Calculated properties

[r2SCAN + SOC] YZn5 [P6/mmm], r2SCAN structure: areal ballistic conductance for transport normal to the (0001) plane = 0.506 ×10¹⁵ S/m², areal ballistic conductance for transport normal to the (10-10) plane = 0.495 ×10¹⁵ S/m², areal ballistic conductance for transport normal to the (11-20) plane = 0.515 ×10¹⁵ S/m², areal ballistic conductance for transport normal to the (10-11) plane = 0.560 ×10¹⁵ S/m²
[PBEsol] Hf3AlN [Cmcm], r2SCAN structure, axes a < c < b: areal ballistic conductance for transport normal to the (111) plane = 0.666 ×10¹⁵ S/m²
[PBEsol] ZrIrSi [Pnma], r2SCAN structure, axes b < a < c: areal ballistic conductance for transport normal to the (001) plane = 0.445 ×10¹⁵ S/m², areal ballistic conductance for transport normal to the (100) plane = 0.344 ×10¹⁵ S/m², areal ballistic conductance for transport normal to the (010) plane = 0.427 ×10¹⁵ S/m², areal ballistic conductance for transport normal to the (110) plane = 0.393 ×10¹⁵ S/m², areal ballistic conductance for transport normal to the (101) plane = 0.415 ×10¹⁵ S/m², areal ballistic conductance for transport normal to the (011) plane = 0.444 ×10¹⁵ S/m²
[LAK] tetragonal YRu4Sn6 [I-42m], r2SCAN lattice parameters and atomic positions: areal ballistic conductance for transport normal to the (001) plane = 0.199 ×10¹⁵ S/m², areal ballistic conductance for transport normal to the (100) plane = 0.180 ×10¹⁵ S/m², areal ballistic conductance for transport normal to the (110) plane = 0.170 ×10¹⁵ S/m², areal ballistic conductance for transport normal to the (101) plane = 0.191 ×10¹⁵ S/m², areal ballistic conductance for transport normal to the (111) plane = 0.183 ×10¹⁵ S/m²
[LAK] BaAl2 [Fd-3m], r2SCAN structure: areal ballistic conductance for transport normal to the (001) plane = 0.492 ×10¹⁵ S/m², areal ballistic conductance for transport normal to the (110) plane = 0.501 ×10¹⁵ S/m², areal ballistic conductance for transport normal to the (111) plane = 0.501 ×10¹⁵ S/m²
[HSE06] tetragonal Hf2Si [I4/mcm] (remark: not checked against measurements): areal ballistic conductance for transport normal to the (001) plane = 0.483 ×10¹⁵ S/m², areal ballistic conductance for transport normal to the (100) plane = 0.252 ×10¹⁵ S/m², areal ballistic conductance for transport normal to the (110) plane = 0.246 ×10¹⁵ S/m², areal ballistic conductance for transport normal to the (101) plane = 0.423 ×10¹⁵ S/m², areal ballistic conductance for transport normal to the (111) plane = 0.385 ×10¹⁵ S/m², average Sharvin conductance per unit area over all plane orientations = 0.347 ×10¹⁵ S/m²
[PBEsol] YCo2Si2 [I4/mmm] (remark: not checked against measurements): areal ballistic conductance for transport normal to the (001) plane = 0.611 ×10¹⁵ S/m², areal ballistic conductance for transport normal to the (100) plane = 0.488 ×10¹⁵ S/m², areal ballistic conductance for transport normal to the (110) plane = 0.481 ×10¹⁵ S/m², areal ballistic conductance for transport normal to the (101) plane = 0.517 ×10¹⁵ S/m², areal ballistic conductance for transport normal to the (111) plane = 0.504 ×10¹⁵ S/m², average Sharvin conductance per unit area over all plane orientations = 0.544 ×10¹⁵ S/m²
[PBEsol] tetragonal Ta3B2 [P4/mbm] (remark: not checked against measurements): areal ballistic conductance for transport normal to the (001) plane = 0.638 ×10¹⁵ S/m², areal ballistic conductance for transport normal to the (100) plane = 0.475 ×10¹⁵ S/m², areal ballistic conductance for transport normal to the (110) plane = 0.461 ×10¹⁵ S/m², areal ballistic conductance for transport normal to the (101) plane = 0.588 ×10¹⁵ S/m², areal ballistic conductance for transport normal to the (111) plane = 0.560 ×10¹⁵ S/m², average Sharvin conductance per unit area over all plane orientations = 0.518 ×10¹⁵ S/m²
[LAK] orthorhombic LiSrGe2 [Pnma], DFT-r2SCAN optimised structure, b0 < a0 < c0: areal ballistic conductance for transport normal to the (111) plane = 0.271 ×10¹⁵ S/m²
[PBEsol] alpha-Nb2C [Pnma], crystal structure from r²SCAN, cell edges b, c, a in order of increasing length: areal ballistic conductance for transport normal to the (111) plane = 0.200 ×10¹⁵ S/m²
[LAK] orthorhombic WB (remark: not checked against measurements): areal ballistic conductance for transport normal to the (111) plane = 1.04 ×10¹⁵ S/m², average Sharvin conductance per unit area over all plane orientations = 1.04 ×10¹⁵ S/m²
[PBEsol] hexagonal Mg2Ni [P6222], r2SCAN structure: areal ballistic conductance for transport normal to the (0001) plane = 0.582 ×10¹⁵ S/m², areal ballistic conductance for transport normal to the (10-10) plane = 0.468 ×10¹⁵ S/m², areal ballistic conductance for transport normal to the (11-20) plane = 0.473 ×10¹⁵ S/m², areal ballistic conductance for transport normal to the (10-11) plane = 0.482 ×10¹⁵ S/m²
[LAK] orthorhombic NiGe2 [Cmce], r2SCAN-relaxed structure, c < b < a: areal ballistic conductance for transport normal to the (111) plane = 0.642 ×10¹⁵ S/m²
[LAK] orthorhombic Ba3Ge5 [Cmcm], DFT-r2SCAN optimised structure, b0 < a0 < c0: areal ballistic conductance for transport normal to the (111) plane = 0.207 ×10¹⁵ S/m²
[HSE06] tetragonal CaCo2Si2 [I4/mmm], r2SCAN lattice parameters and atomic positions: areal ballistic conductance for transport normal to the (001) plane = 0.552 ×10¹⁵ S/m², areal ballistic conductance for transport normal to the (100) plane = 0.409 ×10¹⁵ S/m², areal ballistic conductance for transport normal to the (110) plane = 0.400 ×10¹⁵ S/m², areal ballistic conductance for transport normal to the (101) plane = 0.440 ×10¹⁵ S/m², areal ballistic conductance for transport normal to the (111) plane = 0.411 ×10¹⁵ S/m²
[PBEsol] orthorhombic Lu2Ni3Si5 [Ibam], structure optimized with r2SCAN, axes chosen so that b > a > c: areal ballistic conductance for transport normal to the (111) plane = 0.334 ×10¹⁵ S/m²
[HSE06] YZnSn2 [P4/nmm], r2SCAN structure: areal ballistic conductance for transport normal to the (001) plane = 0.356 ×10¹⁵ S/m², areal ballistic conductance for transport normal to the (100) plane = 0.562 ×10¹⁵ S/m², areal ballistic conductance for transport normal to the (110) plane = 0.512 ×10¹⁵ S/m², areal ballistic conductance for transport normal to the (101) plane = 0.537 ×10¹⁵ S/m², areal ballistic conductance for transport normal to the (111) plane = 0.503 ×10¹⁵ S/m²
[PBEsol] hexagonal Hf5Sn4 [P63/mcm], r2SCAN lattice parameters and atomic positions: areal ballistic conductance for transport normal to the (0001) plane = 0.434 ×10¹⁵ S/m², areal ballistic conductance for transport normal to the (10-10) plane = 0.243 ×10¹⁵ S/m², areal ballistic conductance for transport normal to the (11-20) plane = 0.247 ×10¹⁵ S/m², areal ballistic conductance for transport normal to the (10-11) plane = 0.383 ×10¹⁵ S/m²
[r2SCAN] orthorhombic LiLaGe2 [Pnma], DFT-r2SCAN optimised structure, b0 < a0 < c0: areal ballistic conductance for transport normal to the (001) plane = 0.124 ×10¹⁵ S/m², areal ballistic conductance for transport normal to the (100) plane = 0.137 ×10¹⁵ S/m², areal ballistic conductance for transport normal to the (010) plane = 0.212 ×10¹⁵ S/m², areal ballistic conductance for transport normal to the (110) plane = 0.202 ×10¹⁵ S/m², areal ballistic conductance for transport normal to the (101) plane = 0.133 ×10¹⁵ S/m², areal ballistic conductance for transport normal to the (011) plane = 0.204 ×10¹⁵ S/m²
[PBEsol] tetragonal SrCu2Si2 [I4/mmm] (remark: not checked against measurements): areal ballistic conductance for transport normal to the (001) plane = 0.680 ×10¹⁵ S/m², areal ballistic conductance for transport normal to the (100) plane = 0.571 ×10¹⁵ S/m², areal ballistic conductance for transport normal to the (110) plane = 0.559 ×10¹⁵ S/m², areal ballistic conductance for transport normal to the (101) plane = 0.595 ×10¹⁵ S/m², areal ballistic conductance for transport normal to the (111) plane = 0.572 ×10¹⁵ S/m², average Sharvin conductance per unit area over all plane orientations = 0.611 ×10¹⁵ S/m²
[PBEsol] orthorhombic La2Ni2In [Pbam], structure optimized with r2SCAN, axes chosen so that b > a > c: areal ballistic conductance for transport normal to the (111) plane = 0.410 ×10¹⁵ S/m²
[HSE06] tetragonal Pt5ZnP [P4/mmm], r2SCAN lattice parameters and atomic positions: areal ballistic conductance for transport normal to the (001) plane = 0.462 ×10¹⁵ S/m², areal ballistic conductance for transport normal to the (100) plane = 0.477 ×10¹⁵ S/m², areal ballistic conductance for transport normal to the (110) plane = 0.481 ×10¹⁵ S/m², areal ballistic conductance for transport normal to the (101) plane = 0.482 ×10¹⁵ S/m², areal ballistic conductance for transport normal to the (111) plane = 0.485 ×10¹⁵ S/m²
[LAK] Y3Ag3Ga8 [Immm], r2SCAN structure, axes a < b < c: areal ballistic conductance for transport normal to the (001) plane = 0.239 ×10¹⁵ S/m², areal ballistic conductance for transport normal to the (100) plane = 0.255 ×10¹⁵ S/m², areal ballistic conductance for transport normal to the (010) plane = 0.165 ×10¹⁵ S/m², areal ballistic conductance for transport normal to the (110) plane = 0.244 ×10¹⁵ S/m², areal ballistic conductance for transport normal to the (101) plane = 0.252 ×10¹⁵ S/m², areal ballistic conductance for transport normal to the (011) plane = 0.207 ×10¹⁵ S/m²
[r2SCAN] CrB-type HfAl [Cmcm] (remark: not checked against measurements): areal ballistic conductance for transport normal to the (001) plane = 0.432 ×10¹⁵ S/m², areal ballistic conductance for transport normal to the (100) plane = 0.831 ×10¹⁵ S/m², areal ballistic conductance for transport normal to the (010) plane = 0.410 ×10¹⁵ S/m², areal ballistic conductance for transport normal to the (110) plane = 0.813 ×10¹⁵ S/m², areal ballistic conductance for transport normal to the (101) plane = 0.743 ×10¹⁵ S/m², areal ballistic conductance for transport normal to the (011) plane = 0.428 ×10¹⁵ S/m²